Simulation summary

[r2SCAN+U] Mg2MoO4 [P4122]: E_f = -2.6 eV per atom
[r2SCAN+rVV10] CsF5OTiZn [Imma]: ρ_calc = 4.34 g/cm3, energy relative to competing phases = 25 meV/atom, atomisation energy per atom = 4.84 eV per atom
[DFT-HSE06] Sr6HfO8 [Fm-3m]: theoretical minimum direct energy gap = 5.14 eV, theoretical SOC-corrected band gap = 5.10 eV, ρ_calc = 5.33 g/cm3, energy relative to competing phases = 11 meV/atom
[DFT-r2SCAN] LiPt [P-6m2]: magnetic moment = 0.0 μB/atom